Computed values

Formula & Space group & Case & Method & Remark & Result \\
\hline
B2 RuAl & Pm-3m & vanadium (V, which isn't a vacancy) on Al's site & RPBE & not checked against measurements & one third of the trace of the isotropic elastic dipole tensor, Tr(P)/3 (positive if the defect expands the lattice) -0.3 eV \\
Ir & - & interstitial B, in the lowest form on its migration path & DFT-PBEsol & this method missed its lab check & one third of the trace of the isotropic elastic dipole tensor, Tr(P)/3 (positive if the defect expands the lattice) 20.7 eV \\
diamond (C) & - & substitutional In, in its lowest form at each charge & DFT (r2SCAN) & - & elastic dipole P at charge -1, Fermi level at the valence band maximum, with P$_{ij}$ = P δ$_{ij}$ (positive for expansion of the host) 47.2 eV \\
Pt & Fm-3m & Ti on Pt's site & RPBE & the same calculation in PBEsol missed its lab check & one third of the trace of the isotropic elastic dipole tensor, Tr(P)/3 (positive if the defect expands the lattice) -1.2 eV \\
L12 Al$_3$Sc & Pm$\bar{3}$m & Zr-on-Sc substitution & RPBE & not checked against measurements & one third of the trace of the isotropic elastic dipole tensor, Tr(P)/3 (positive if the defect expands the lattice) -0.3 eV \\
cubic BAs & - & antisite As on the B sublattice, in its lowest form at each charge & hybrid DFT (HSE06) & not checked against measurements & principal value of the isotropic elastic dipole tensor, P, for q = 0 (positive = expansive) 16.2 eV \\
Ni & Fm-3m & interstitial H, in the lowest form on its migration path & RPBE & this method missed its lab check & one third of the trace of the isotropic elastic dipole tensor, Tr(P)/3 (positive if the defect expands the lattice) 2.5 eV \\
Au & - & substitutional Ag & DFT (r2SCAN) & the same calculation in PBEsol missed its lab check & one third of the trace of the isotropic elastic dipole tensor, Tr(P)/3 (positive if the defect expands the lattice) -0.3 eV \\
BN & F-43m & Cu on B's site, in its lowest form at each charge & DD-r2SCAN & not checked against measurements & elastic dipole P at charge -2, Fermi level at the valence band maximum, with P$_{ij}$ = P δ$_{ij}$ (positive for expansion of the host) 26.2 eV \\
Al & - & interstitial He, in the lowest form on its migration path & DFT (r2SCAN) & a rival form or path lies close; the same calculation in PBEsol missed its lab check & one third of the trace of the isotropic elastic dipole tensor, Tr(P)/3 (positive if the defect expands the lattice) 7.6 eV \\
body-centered cubic Ta & - & substitutional vanadium & DFT (r2SCAN) & the same calculation in PBEsol missed its lab check & one third of the trace of the isotropic elastic dipole tensor, Tr(P)/3 (positive if the defect expands the lattice) -4.1 eV \\
Rh & - & vacancy, in the lowest form on its migration path & DFT (r2SCAN) & the same calculation in PBEsol missed its lab check & one third of the trace of the isotropic elastic dipole tensor, Tr(P)/3 (positive if the defect expands the lattice) -8.7 eV \\
Si & - & interstitial Mg, in its lowest form at each charge & DD-r2SCAN & - & elastic dipole P at charge +2, Fermi level at the valence band maximum, with P$_{ij}$ = P δ$_{ij}$ (positive for expansion of the host) 8.5 eV \\
W & Im-3m & Ge on W's site & DFT-PBEsol & this method missed its lab check & one third of the trace of the isotropic elastic dipole tensor, Tr(P)/3 (positive if the defect expands the lattice) -2.8 eV \\
rock-salt ZrN & Fm-3m & Ga on Zr's site & DFT (r2SCAN) & not checked against measurements & one third of the trace of the isotropic elastic dipole tensor, Tr(P)/3 (positive if the defect expands the lattice) -5.1 eV \\
Ag & - & substitutional Cr & DFT (r2SCAN) & the same calculation in PBEsol missed its lab check & one third of the trace of the isotropic elastic dipole tensor, Tr(P)/3 (positive if the defect expands the lattice) -0.4 eV \\
Ge & - & interstitial Ag, in the lowest form on its migration path & DFT (r2SCAN) & this method missed its lab check & elastic dipole P at charge +1, Fermi level at the valence band maximum, with P$_{ij}$ = P δ$_{ij}$ (positive for expansion of the host) 8.6 eV \\
B2 NiAl & Pm-3m & Ta on Ni's site & DFT-PBEsol & not checked against measurements & one third of the trace of the isotropic elastic dipole tensor, Tr(P)/3 (positive if the defect expands the lattice) 12.9 eV \\
NiSi2 & Fm-3m & As on Si's site & RPBE & not checked against measurements & one third of the trace of the isotropic elastic dipole tensor, Tr(P)/3 (positive if the defect expands the lattice) 5.0 eV \\
gallium arsenide GaAs & - & Cl-on-As substitution, in its lowest form at each charge & DD-r2SCAN & - & elastic dipole P at charge +2, Fermi level at the valence band maximum, with P$_{ij}$ = P δ$_{ij}$ (positive for expansion of the host) 5.7 eV \\
Mo & - & substitutional Nb & DFT-PBEsol & this method missed its lab check & one third of the trace of the isotropic elastic dipole tensor, Tr(P)/3 (positive if the defect expands the lattice) 3.3 eV \\
3C-SiC & F-43m & Ti on Si's site, in its lowest form at each charge & hybrid DFT (HSE06) & not checked against measurements & principal value of the isotropic elastic dipole tensor, P, for q = 0 (positive = expansive) 7.6 eV \\
CaF2-type CoSi$_2$ & - & Mg-on-Co substitution & RPBE & not checked against measurements & one third of the trace of the isotropic elastic dipole tensor, Tr(P)/3 (positive if the defect expands the lattice) 16.9 eV \\
Nb & Im-3m & Mg on Nb's site & DFT-PBEsol & this method missed its lab check & one third of the trace of the isotropic elastic dipole tensor, Tr(P)/3 (positive if the defect expands the lattice) 1.9 eV \\
zinc-blende SiGe & F$\bar{4}$3m & interstitial Li, an ordered alloy, in the lowest form on its migration path & DFT (r2SCAN) & a rival form or path lies close; not checked against measurements & elastic dipole P at charge +1, Fermi level at the valence band maximum, with P$_{ij}$ = P δ$_{ij}$ (positive for expansion of the host) 4.0 eV \\
magnesium oxide MgO & - & S-on-O substitution, in its lowest form at each charge & hybrid DFT (HSE06) & not checked against measurements & principal value of the isotropic elastic dipole tensor, P, for q = 0 (positive = expansive) 17.5 eV \\
bcc Fe & Im$\bar{3}$m & substitutional Sb & RPBE & this method missed its lab check & one third of the trace of the isotropic elastic dipole tensor, Tr(P)/3 (positive if the defect expands the lattice) 12.6 eV \\
gallium phosphide GaP & - & Co-on-Ga substitution, in its lowest form at each charge & hybrid DFT (HSE06) & not checked against measurements & elastic dipole P at charge -1, Fermi level at the valence band maximum, with P$_{ij}$ = P δ$_{ij}$ (positive for expansion of the host) -1.3 eV \\
zinc-blende InP & F-43m & interstitial Si, in the lowest form on its migration path & DFT (r2SCAN) & a rival form or path lies close; this method missed its lab check & elastic dipole P at charge +2, Fermi level at the valence band maximum, with P$_{ij}$ = P δ$_{ij}$ (positive for expansion of the host) 9.3 eV \\
B1 TiC & - & O-on-C substitution & DFT-PBEsol & not checked against measurements & one third of the trace of the isotropic elastic dipole tensor, Tr(P)/3 (positive if the defect expands the lattice) -1.0 eV \\
rock-salt TiN & Fm-3m & Nb on Ti's site & RPBE & not checked against measurements & one third of the trace of the isotropic elastic dipole tensor, Tr(P)/3 (positive if the defect expands the lattice) 4.4 eV \\
Cu & Fm-3m & W on Cu's site & DFT (r2SCAN) & the same calculation in PBEsol missed its lab check & one third of the trace of the isotropic elastic dipole tensor, Tr(P)/3 (positive if the defect expands the lattice) 5.9 eV \\